DFT results

Formula  Space group  Functional  Result
Tb₂TeS₂  Immm  r²SCAN+rVV10  effective hole mass parallel to a 0.22 m₀; m_h* along c 0.98 m₀; hole effective mass along b 1.7 m₀
MgCdPu₂O₈ (magnesium cadmium plutonium oxide)  Cmmm  r²SCAN  m_h* along c 1.4 m₀; hole effective mass along b 23 m₀; effective hole mass parallel to a 24 m₀
Ac₂CuAlO₆ (actinium copper aluminum oxide)  P4/mmm  r²SCAN  m_h* (ab plane) 0.31 m₀
Cm₂GeBr₂  P3̄m1  r²SCAN+rVV10  m_h* (ab plane) 1.0 m₀; m_h* along c 24 m₀
CsTmMo₂O₈ (cesium thulium molybdenum oxide)  P3̄m1  r²SCAN  m_h* (ab plane) 4.1 m₀; m_h* along c 4.8 m₀
MgAl₂VO₆ (magnesium aluminum vanadium oxide)  P1  r²SCAN+U  effective mass of holes at 17° to the ac-plane normal 8.4 m₀; effective hole mass 6° away from the [101] direction 12 m₀; effective hole mass 16° away from the [111̄] direction 43 m₀
Li2ZnSnSe4  Pc  r²SCAN  hole effective mass along b 0.62 m₀; hole effective mass m_h* at 15° from the (001) normal 1.8 m₀; m* of holes at 15° from the a-axis 1.8 m₀
MgB₂O₄  C2/c  r²SCAN  effective hole mass parallel to a 2.0 m₀; hole effective mass along b 3.7 m₀; out-of-plane hole effective mass (⊥ ab) 26 m₀